First-principles data

Crystal & Symmetry & Case & Functional & Remark & Energy per atom referenced to the Imm2 atomic arrangement [meV atom⁻¹] \\
\hline
GaAl2Sb3 & Cm, monoclinic & Cm site ordering & DFT-PBE & - & -0.255 \\
In2GaP3 & Cc, monoclinic & - & PBE+D3 & doubtful: it includes the strain energy of another functional's geometry & -1.880 \\
Ga3PAs2 & Cm, monoclinic & - & PET-OMat-S (machine-learned potential) & - & 2.189 \\
NaLaZr2O6 & Pmma, orthorhombic & Pmma configuration, 33% heteroatomic pairs & DFT-PBEsol & - & -26.25 \\
LaLuAl2O6 & Pmma, orthorhombic & Pmma configuration, 67% heteroatomic pairs & PBE+D3(BJ) & doubtful: it includes the strain energy of another functional's geometry & 11.09 \\
Sn3SSeTe & C2 & C2 order with 71% unlike pairs & B3LYP & doubtful: it includes the strain energy of another functional's geometry & -2.840 \\
Ga2AlN3 & Cm, monoclinic & - & DFT-PBEsol & - & 1.479 \\
In2Ga2AlP5 & F222 & - & DFT-r2SCAN & - & -2.804 \\
B3As2Sb & Cm, monoclinic & - & PET-MAD-S 1.6 (machine-learned potential) & - & 9.734 \\
HfNb3N4 & C2/m & - & r2SCAN+rVV10 & doubtful: it includes the strain energy of another functional's geometry & -6.078 \\
PbCd2S3 & P1, triclinic & - & DFT-HSE06 & doubtful: it includes the strain energy of another functional's geometry & 8.476 \\
Pb2ZrSnO6 & Pmm2, orthorhombic & - & PET-OMAD-S (machine-learned potential) & - & 7.720 \\
In2GaAs3 & Cm, monoclinic & Cm site ordering & rSCAN & doubtful: it includes the strain energy of another functional's geometry & 6.595 \\
GaAl2P3 & Cm, monoclinic & - & optB88-vdW & doubtful: it includes the strain energy of another functional's geometry & -0.369 \\
MgZnHgTe3 & C2221, orthorhombic & - & r2SCAN+D3(BJ)-ATM & doubtful: it includes the strain energy of another functional's geometry & -0.393 \\
Al3PAs2 & Cc, monoclinic & - & SCAN & doubtful: it includes the strain energy of another functional's geometry & -0.243 \\